Simulation summary

Calculations on an interstitial H atom (H_i) in erbium orthovanadate (space group No. 88) with derived from the study of a defect (r²SCAN, against HSE06's band edges), and from the study of self-trapping (r²SCAN, with the carrier's self-interaction removed) yield a ΔE for replacing h⁺ with H⁺ of -1.44 eV. With the study of a defect in HSE06 (with r²SCAN's lattice and size correction), we obtain for Pt on the Ag site (Pt_Ag) in Ag2CuAsO4 (space group No. 1) a HSE06 donor charge transition level below the conduction band minimum of 0.65 eV and a HSE06 depth of the defect's deepest level from the nearer band edge of 0.41 eV. With r2SCAN, we obtain for the (11-2) surface of MgHfAu4 (space group C2/m) a surface energy σ of 1.2 J/m². With HSE06, we obtain for YMoB4 (space group No. 55) a heat of formation of -0.7 eV per atom. With r2SCAN, we obtain for the (100) surface of CuMgInTe3 (space group Cm) (remark: may be polar) a surface energy σ of 0.4 J/m². Calculations on HfNb2Re(101) (space group No. 71) with r2SCAN yield a vacuum work function of 3.7 eV. With r²SCAN+rVV10, we obtain for In3GaSb4 (space group P-43m) a shear modulus G of 25 GPa and a modulus of elasticity of 63 GPa. With r²SCAN+rVV10, we obtain for Mg3CdO4 (space group No. 215) a heat of formation of -2.4 eV per atom. With r2SCAN, we obtain for PtGa15Sn8O32(02-1) (space group No. 1) (remark: perhaps lowered by a distortion) a surface energy σ of 0.8 J/m². With r²SCAN+rVV10, we obtain for CaAgZn (space group No. 12) a K0 of 56 GPa. With r²SCAN+rVV10, we obtain for a neutral Se vacancy (V_Se) in KLaGeSe4 (space group No. 4) a change in net spin moment caused by a single vacancy of 0.00 μ_B. Calculations on Zn15AuO12S4 (space group No. 8) with r2SCAN yield a heat of formation of -1.3 eV per atom. With the study of a defect (r²SCAN+rVV10, against HSE06's band edges, with one trapped carrier's self-interaction removed), we obtain for Sn on the Sb site (Sn_Sb) in Sr5Sb2O2 (space group No. 46) a defect formation energy for a midgap Fermi level, minimized over the allowed atomic chemical potentials of 0.42 eV and a mid-gap defect formation energy minimised over sites and allowed chemical potentials of 0.42 eV. With RPBE, we obtain for Zr3Ir5Be2(311) (space group No. 127) an E_ads(H) from RPBE of -0.817 eV. Calculations on SrYScTe4 (space group P2/m) with HSE06 yield a net magnetization of 0.0 μB/atom. With r2SCAN, we obtain for Pd5Ge (space group C2/m) an atomic volume of 15 Å^3/atom. Calculations on MgMnF5 (space group No. 15) with r²SCAN+rVV10 yield a crystal density of 3.47 g/cm³, an E_compound − E_competing phases of 101 meV/atom and an atomization energy per atom of 4.58 eV per atom. With HSE06, we obtain for In3AsS2 (space group No. 51) a calculated Eg (direct) of 1.21 eV and a calculated Eg (with SOC) of 1.20 eV. Calculations on CsPd5As3 (space group No. 63) with r2SCAN yield a crystal density of 8.25 g/cm³, an E_compound − E_competing phases of 23 meV/atom, an atomization energy per atom of 3.76 eV per atom and an electronic DOS g(EF) of 0.46 per eV per atom. Calculations on Tb2Ni2Cd (space group No. 65) with r2SCAN yield a heat of formation of -0.4 eV per atom. With HSE06, we obtain for La8GaAl7O24 (space group R-3) a heat of formation of -3.4 eV per atom. Calculations on ScZr2N3 (space group P-3m1) with r2SCAN yield a K0 of 246 GPa. With HSEsol, we obtain for Mn3Ga2O8 (space group No. 12) a calculated Eg (direct) of 2.67 eV, a crystal density of 5.00 g/cm³ and an E_compound − E_competing phases of 8 meV/atom. With an optimally tuned hybrid (PBE-based, with a spin-orbit correction), we obtain for CsGaS2-mC16 (space group C2/c) a calculated difference between the minimum direct gap and the fundamental gap with the optimally tuned hybrid functional of 0.02 eV.